Simulation summary

1. TiFePt2 (space group P4/mmm), Ru substituting for Fe, 1 in 8: DFT (r2SCAN) (remark: doubtful) density of states N(E) averaged over approximately E_F ± 0.4 eV 0.429 states/eV per atom, spin polarisation in the vicinity of the Fermi level -65.44 %, net spin magnetic moment per cell 15.05 μ_B, maximum spin magnetic moment on a single atom 2.932 μ_B
2. AgPd11Cu4B2 (space group Pm), far pair: mBEEF (remark: doubtful: the cells may differ in a second way, such as a distortion that only some of them made, so their differences needn't come from the stated change) density of states N(E) averaged over approximately E_F ± 0.4 eV 0.429 states/eV per atom
3. MnFeB2 (010) surface (space group Amm2), 5.8 Å film: HISS net magnetic moment μ 1.50 μB/atom
4. Hf5Fe2Au (space group I4/mcm), Zr-for-Hf substitution (Zr_Hf) (14-fold site), 1 in 20: hybrid DFT (HSE06) substitutional energy 0.09 eV
5. Ca5MgS6 (space group C2/m), neutral Ca vacancy (V_Ca) (site 1 of 3), 36-atom cell, from the pure elements: r²SCAN+D3(BJ) (remark: doubtful: it includes the strain energy of another functional's geometry) energy of formation 8.17 eV
6. FrLiMgTe2 (100) surface (space group I-4m2), 6.9 Å film: HISS (remark: doubtful: the cells may differ in a second way, such as a distortion that only some of them made, so their differences needn't come from the stated change) CBM depth below vacuum 2.80 eV
7. Ge7Si7C2 (space group P1), N-for-C substitution (N_C) (next to 4 Si), 1 in 4: DFT (PBEsol) substitutional energy -1.64 eV
8. Ca3LaPt8 (space group Cm): TM density of states N(E) averaged over approximately E_F ± 0.4 eV 0.599 states/eV per atom
9. Ti6PtSn2 (space group P-62m), neutral native Ti interstitial (Ti_i), 27-atom cell: DFT (r2SCAN) greatest distance moved by any host atom 0.474 angstrom
10. RhPt5Pd4 (space group P4/mmm): DFT (PBEsol) lowest optical phonon frequency at Γ (imaginary shown as negative) 36.72 cm-1
11. V4Ru4Ir5 (100) surface (space group I4/m), 9.7 Å film: DFT (PBEsol) density of states N(E) averaged over approximately E_F ± 0.2 eV 1.040 states/eV per atom
12. ScZrRuAg (110) surface (space group P4mm), 9.0 Å film: DFT (PBEsol) surface energy per unit area 1.56 J m-2